Computed values

compound & case & functional & remark & result \\
\hline
bare InAs(110) slab & etch step CHF3(g) → CHF2 (on 1 As) + F (on 1 In) (CHF3 breaking its C-F bond), 1.57 nm² supercell & transition-state theory on HSE06-D3(BJ)//r²SCAN+rVV10 & not checked against measurements & common logarithm of the rate in s⁻¹ per empty site for crossing the barrier from the gas at 1 Torr and 25 °C -19.6; common logarithm of the rate in s⁻¹ per empty site for crossing the barrier from the gas at 1 Torr and 250 °C -10.4; common logarithm of the rate in s⁻¹ per empty site for crossing the barrier from the gas at 1 Torr and 600 °C -5.3; log base 10 of the per-second reaction rate constant of the adsorbed species at 25 °C -13.5; log base 10 of the per-second reaction rate constant of the adsorbed species at 250 °C -2.7; log base 10 of the per-second reaction rate constant of the adsorbed species at 600 °C 3.1 \\
bare Si0.5Ge0.5(100) with buckled dimers (p(2×2)) & etch step NF3(g) → F (on 1 Si) + NF2 (on 1 Ge) (NF3 breaking its N-F bond), 1.22 nm² supercell & transition-state theory on HSE06-D3(BJ)//r²SCAN+rVV10 & not checked against measurements; one random arrangement of the alloy & common logarithm of the rate in s⁻¹ per empty site for crossing the barrier from the gas at 1 Torr and 25 °C -0.1; common logarithm of the rate in s⁻¹ per empty site for crossing the barrier from the gas at 1 Torr and 250 °C 1.0; common logarithm of the rate in s⁻¹ per empty site for crossing the barrier from the gas at 1 Torr and 600 °C 1.8; log base 10 of the per-second reaction rate constant of the adsorbed species at 25 °C 8.7; log base 10 of the per-second reaction rate constant of the adsorbed species at 250 °C 10.6 \\